Computed values

Task: estimate the r²SCAN molecular dynamics result for the recoil ejection of Hf from the surface of reconstructed clean monoclinic HfO₂(001) in which each replaced O then gave way to 2 Cl, at 2.8 per nm² (kick along the outward normal to the Hf atom, which has 4 Hf-O and 2 Hf-Cl bonds to the surface and lies 3.39 Å below the highest atom, 1.06 nm² cell at 0 K, one trajectory after a recoil of 15.22 eV) (remark: may be off, as the trajectory didn't conserve energy well).
Answer: HfCl₂O exit angle relative to the normal as it clears the surface 23 degrees, in-plane COM kinetic energy of the outgoing HfCl₂O as it escapes the surface 0.11 eV, kinetic part of the HfCl₂O rovibrational energy at escape 1.84 eV, slab kinetic energy as HfCl₂O clears the surface 3.28 eV and maximum slab-atom displacement d_max as the HfCl₂O clears the surface 1.92 Å

Task: estimate the r²SCAN molecular dynamics result for the recoil ejection of Cl from the surface of initially bare Si(100), with buckled dimers (p(2×2)), then modified (added HCl: 6.8 per nm²) (kick along the outward normal to the Cl atom, which has 1 Cl-Si bond to the surface and is outermost, 1.18 nm² cell at 0 K, one trajectory after a recoil of 4.811 eV).
Answer: Cl₃Si exit angle relative to the normal as it clears the surface 40 degrees, in-plane COM kinetic energy of the outgoing Cl₃Si as it escapes the surface 0.08 eV, kinetic part of the Cl₃Si rovibrational energy at escape 0.75 eV, slab kinetic energy as Cl₃Si clears the surface 0.33 eV and maximum slab-atom displacement d_max as the Cl₃Si clears the surface 0.47 Å

Q: What does r²SCAN molecular dynamics give for the recoil ejection of WO from the surface of clean monoclinic WO₃(001) surface (kick along the outward normal to the group WO as a whole, which has 5 W-O bonds to the surface and whose W lies 1.65 Å below the highest atom, 1.08 nm² cell at 0 K, one trajectory after a recoil of 13.67 eV) (remark: may be off, as the trajectory didn't conserve energy well)?
A: The WO₃ exit angle relative to the normal as it clears the surface is 22 degrees, the in-plane COM kinetic energy of the outgoing WO₃ as it escapes the surface is 0.20 eV, the kinetic part of the WO₃ rovibrational energy at escape is 0.08 eV, the slab kinetic energy as WO₃ clears the surface is 1.98 eV and the maximum slab-atom displacement d_max as the WO₃ clears the surface is 2.96 Å.